GaAlCdS₄ [I4̄, #82], ε_biax = -1% in the (110) plane by DFT-PBE => reciprocal of the direction-averaged inverse hole effective mass 0.516 m0
SrTiO3 [P4/mbm] by DFT-PBEsol => formation energy per atom -3.24 eV atom⁻¹; vs lab value: SrTiO3 (Pm-3m): formation enthalpy -1672.4 kJ/mol, or -3.4666 eV/atom (298 K)
α-Fe₂O₃ by DFT-r2SCAN (remark: doubtful: the run may have ended in a false, metastable or unconverged electronic or spin state) => calculated VBM–CBM gap 1.17 eV; vs lab value: band gap 2.1 eV (hematite, n-type)
InAgRbCsI₆ [F4̄3m, #216] by PET-MAD-S 1.6 (machine-learned potential) (remark: without LO-TO splitting) => highest Γ-point phonon frequency 130 cm-1
NbTaNa₂O₆ [P4/mmm, #123], -4.5% (001) biaxial strain, out-of-plane dimension fixed by DFT-PBE (remark: doubtful) => reciprocal of the direction-averaged inverse hole effective mass 1.596 m0
Ni₄YB [P6/mmm, #191], [112̄0] axis strained uniaxially by -1.5% by PET-OMAD-S (machine-learned potential) => atomic volume 11.9 Å³ per atom
Ga₈P₃As₂Sb₃ [P3m1, #156] by PET-MAD-S 1.6 (machine-learned potential) => atomic volume 24.0 Å³ per atom
PtSnSe₄, freestanding sheet by DFT (LDA) => calculated lowest direct bandgap 1.212 eV